| Formula | Symmetry | Case | Theory | Result |
|---|---|---|---|---|
| wurtzite CdS | P63mc | - | G0W0@r²SCAN (with r²SCAN's spin-orbit coupling added) | computed G0W0+SOC direct band gap 2.47 eV; computed difference between the direct and fundamental band gaps (G0W0+SOC) 0.00 eV |
| Mo$_2$AlC MAX phase | - | chlorine at an interstitial site | DFT (r2SCAN) | E$_{bind}$ (single Cl interstitial) -2.43 eV; ΔV$_{rel}$(Cl_i) 17.9 Å3; difference in total cell magnetic moment (with minus without one interstitial Cl atom) 0.77 Bohr magnetons |
| Mg$_8$ZnN$_6$ | P6$_3$/mcm, No. 193 | - | DFT (r2SCAN) | cell volume per atom 12.4 Å^3/atom |
| CaAuIn | Pnma, No. 62 | - | DFT (r2SCAN) | net magnetization 0.00 μ_B/atom |
| KPbIO6 | P312 | (11-24) surface | DFT (r2SCAN) | surface formation energy 0.56 J m-2 |
| Hf$_{14}$ZrNbO$_{32}$ | P1, No. 1 | (10-1) face | DFT (r2SCAN) | surface formation energy 1.58 J m-2 |
| HfMn$_6$GaSn$_5$ | P-6m2, No. 187 | - | DFT (r2SCAN) | rigidity modulus 55 GPa; E 130 GPa |
| Hf2ZnAl3 | R-3m | - | RPA on RPBE's orbitals, for r²SCAN's lowest face | E$_{surf}$ (RPA) 1.82 J m-2 |
| Fe2NiB | Pnma | - | DFT (r2SCAN) | net magnetization 1.30 μ_B/atom |
| GeSi$_{23}$O$_{48}$ | Cmmm, No. 65 | spin-restricted | DFT (r2SCAN) | density 4.36 g/cm3; cohesion energy 6.24 eV atom⁻¹ |
| Ba$_3$ZnON$_2$ | P4/mmm, No. 123 | - | r²SCAN+rVV10 | rigidity modulus 31 GPa; E 80 GPa |
| ThTi$_7$O$_{16}$ | P1, No. 1 | (110) face | DFT (r2SCAN) | surface formation energy 0.98 J m-2 |